formula & space group & case & theory & E$_{surf}$ [J m-2] \\
\hline
CeB12 & Fm-3m & (100) surface & DFT (r2SCAN) & 2.8 \\
Sm3NS3 & Pnma & (101) surface & DFT (r2SCAN) & 0.6 \\
magnesium indium sulfide(210) surface & Fd-3m & - & r2SCAN+rVV10 & 0.7 \\
Hf$_{2}$O(11-20) surface & P-31m & - & r2SCAN+rVV10 & 2.3 \\
Y4Rh9Si5 & R-3m & (11-29) surface & DFT (r2SCAN) & 1.8 \\
GaIn$_{2}$BiS$_{6}$(10-1) surface & P2$_{1}$/m & - & r2SCAN+rVV10 & 0.4 \\
Heusler AlVCo$_{2}$(110) surface & - & - & DFT (r2SCAN) & 2.7 \\
Sc2RuAl3 & P63/mmc & (11-20) surface & DFT (r2SCAN) & 1.6 \\
HfK$_{4}$O$_{4}$(110) surface & P-1 & - & DFT (r2SCAN) & 0.4 \\
HgSrGe(11-24) surface & P6$_{3}$mc & - & DFT (r2SCAN) & 0.7 \\
Sc$_{8}$Sb$_{4}$Se$_{3}$(010) surface & C2/m & - & DFT (r2SCAN) & 0.5 \\
MnSrN$_{2}$(100) surface & P2$_{1}$/c & - & DFT (r2SCAN) & 0.7 \\